DFT results

Na4W5S20 (P1), (001) surface; r²SCAN+rVV10; surface energy: 0.10 J/m2
orthorhombic TlZnB5O10(100) (Ibam, no. 72); r2SCAN meta-GGA; surface energy: 0.28 J/m2
triclinic AgNiF6(110) (P-1, no. 2); r²SCAN+U+rVV10; surface energy: 0.63 J/m2
orthorhombic BaSrI4(011) (P212121, no. 19); r²SCAN+rVV10; surface energy: 0.32 J/m2
cubic Pd2ZnAl(221) (Fm-3m, no. 225); r2SCAN meta-GGA; surface energy: 1.54 J/m2
monoclinic AgZn7Ta16O48(001) (C2/m, no. 12); r2SCAN meta-GGA; surface energy: 1.19 J/m2
rhombohedral Th2C(10-14) (R-3m, no. 166); r²SCAN+rVV10; surface energy: 1.21 J/m2
tetragonal CsNbTeO6(111) (P4122, no. 91); r2SCAN meta-GGA (remark: may be polar); surface energy: 1.12 J/m2
TiMnCo (Imma), (112) surface; r2SCAN meta-GGA; surface energy: 2.36 J/m2
monoclinic BaLaNiPaO6(100) (Pc, no. 7); r²SCAN+U; surface energy: 1.03 J/m2
monoclinic LaDyO2Cl2(001) (P21/m, no. 11); r²SCAN+rVV10; surface energy: 0.35 J/m2
monoclinic CdInO(OH)2F(010) (Cm, no. 8); r²SCAN+rVV10; surface energy: 1.35 J/m2
rhombohedral Pd2GaSn3(10-14) (R-3m, no. 166); r2SCAN meta-GGA; surface energy: 0.59 J/m2
orthorhombic MgSc4(SH)2S6(121) (Imm2, no. 44); r2SCAN meta-GGA; surface energy: 0.62 J/m2
rhombohedral SrCdO2(10-14) (R-3m, no. 166); r2SCAN meta-GGA; surface energy: 0.62 J/m2
rhombohedral cadmium hydroxyfluoride(10-11) (R3m, no. 160); r²SCAN+rVV10; surface energy: 0.74 J/m2
orthorhombic Ba2Y3Ge4(011) (Pnma, no. 62); r2SCAN meta-GGA; surface energy: 0.78 J/m2
orthorhombic cesium nitrate(110) (Pnma, no. 62); r²SCAN+rVV10; surface energy: 0.28 J/m2
trigonal Au5Bi2Sb4(10-10) (P-3m1, no. 164); DFT-LDA; surface energy: 0.62 J/m2
Tm2O2Te (I4/mmm), (001) surface; r2SCAN meta-GGA; surface energy: 0.70 J/m2
hexagonal LuGa3(20-21) (P63/mmc, no. 194); r²SCAN+rVV10; surface energy: 1.22 J/m2
monoclinic Tl9GaTi3O12(101) (Pm, no. 6); r2SCAN meta-GGA; surface energy: 0.14 J/m2
Hf2GaAl (C2/m), (112) surface; r2SCAN meta-GGA; surface energy: 1.76 J/m2
tetragonal Ti2Ir(101) (I4/mmm, no. 139); r2SCAN meta-GGA; surface energy: 2.56 J/m2
orthorhombic NaY2S3(011) (Immm, no. 71); r2SCAN meta-GGA; surface energy: 0.76 J/m2
YbTi8O6 (C2/m), (103) surface; r2SCAN meta-GGA; surface energy: 1.33 J/m2
monoclinic strontium nitrate(100) (P21/c, no. 14); r²SCAN+rVV10; surface energy: 0.29 J/m2
Mn3Fe3BP2 (P-62m), (10-11) surface; r2SCAN meta-GGA; surface energy: 2.03 J/m2
tetragonal Ru4Ta3O14(100) (P42/mnm, no. 136); r2SCAN meta-GGA; surface energy: 1.53 J/m2
tetragonal Zr2Ru3In2(001) (I4/mmm, no. 139); r2SCAN meta-GGA; surface energy: 0.62 J/m2
cubic Mg4As2Te(111) (Fd-3m, no. 227); r²SCAN+rVV10; surface energy: 0.92 J/m2
hexagonal thorium oxycarbonate(20-23) (P-62c, no. 190); r²SCAN+rVV10; surface energy: 1.31 J/m2